Compound & Space group & Case & Functional & Remark & Result \\
\hline
NY₅ & #166 & - & r²SCAN & - & N(E) within ~0.2 eV of E_F 1.000 states/eV per atom \\
NbS₆Sn₂ & #12 & - & HSE06+D3(BJ) & - & N(E) within ~0.4 eV of E_F 0.168 states/eV per atom \\
AgCs₂F₆Lu & #225 & (110) surface, thickness t = 12.9 Å & r²SCAN & - & ionization energy 5.98 eV \\
AgPbPr & #186 & (101̄0) surface, thickness t = 8.4 Å & PBEsol+SOC & not the ground state & calculated E_g 0.00 eV \\
Hf3Zr2C4N & R-3m & neutral Hf vacancy (site 1 of 2), 30-atom cell, from the pure elements & rev-vdW-DF2 & doubtful: it includes the strain energy of another functional's geometry & energy of formation 9.47 eV \\
B₃Cd₅FO₉ & #8 & V_{B}× (site 2 of 2), 36-atom host supercell & r2SCAN0 & doubtful & calculated largest energy gap near the Fermi level 3.467 eV \\
Cu2HgSnTe4 & I-42m & Sb substituting for Sn, 1 in 4 & PBEsol & doubtful: the k-mesh, or the interpolation on it, may be too coarse & unit cell dimension a 6.262 Å; c-axis lattice parameter 12.12 Å \\
AsMnPdPt₄ & #123 & Mo_{Mn}, on 1 of 4 sublattice sites & r²SCAN & - & N(E) within ~0.4 eV of E_F 0.377 states/eV per atom; spin polarization ratio near the Fermi energy 19.27 %; net spin magnetization integrated over the cell 15.41 μ_B; highest spin magnetic moment among all atomic sites 4.357 μ_B \\
epsilon-cobalt monosilicide & - & Rh_{Si}, on 1 of 16 sublattice sites & PBEsol & - & calculated energy gap between occupied and unoccupied states 0.000 eV \\
Ga₂Se₆Zn₃ & #146 & As_{Se} (site 1 of 4), on 1 of 18 sublattice sites & HSE06 & - & calculated largest energy gap near the Fermi level 1.920 eV; calculated energy gap between occupied and unoccupied states 0.000 eV \\
BeZn3S4 & Fmm2 & - & HSE06 & - & c-axis lattice parameter 10.52 Å; D_calc 3.774 g/cm^3; average nearest-neighbor distance 2.205 Å; avg. distance from Zn to its 4 NNs 2.342 Å \\
MgY2CoO6 & R-3 & - & PBEsol & - & calculated E_g 0.00 eV \\
Zr4Ti3N7 & P-1 & neutral Zr-on-Ti antisite (site 1 of 2), 28-atom cell & HSE06 & - & N(E) within ~0.4 eV of E_F 0.310 states/eV per atom \\
MgSe₄TeZn₄ & #8 & (010) surface, thickness t = 6.1 Å & HISS & - & electron affinity (EA) 3.19 eV \\
ordered Mg₀.₅Cd₀.₅Te & #12 & - & r²SCAN & - & unit cell dimension a 14.13 Å; cell length b 4.252 Å; c-axis lattice parameter 7.386 Å \\
Pd₂V & #71 & (100) surface, thickness t = 4.0 Å & PBEsol+SOC & - & electron work function 4.67 eV \\
Ag₄HfSc & #123 & (101) surface, thickness t = 13.0 Å & MS1 & - & calculated E_g 0.00 eV \\
Ge₂PtS₂Te₂ & #12 & 2D sheet, 1-layer slab & r2SCAN+D3(BJ) & - & energy of cleavage 0.39 J/m^2 \\
Rh₂YZn₂ & #127 & (100) surface, thickness t = 10.8 Å & HSE06 & - & electron work function 4.34 eV \\
B₄MoV₂ & #71 & (100) surface, thickness t = 4.5 Å & r²SCAN & - & average nearest-neighbor distance 1.957 Å; film thickness (nucleus to nucleus) 3.046 Å; minimum interatomic distance 1.729 Å \\
Au₂GaTi & #123 & - & PBEsol & - & unit cell dimension a 3.046 Å; c-axis lattice parameter 7.127 Å \\
hafnium lead carbide & #194 & - & HSE12s & - & N(E) within ~0.2 eV of E_F 0.326 states/eV per atom \\
TaMoN & P4/nmm & Se substituting for N, 1 in 8 & r²SCAN & - & N(E) within ~0.4 eV of E_F 0.267 states/eV per atom \\
Bi₂O₆Sr & #162 & Zn_{Bi}, on 1 of 6 sublattice sites & PBEsol & - & net spin magnetization integrated over the cell 3 μ_B; highest spin magnetic moment among all atomic sites 0.348 μ_B \\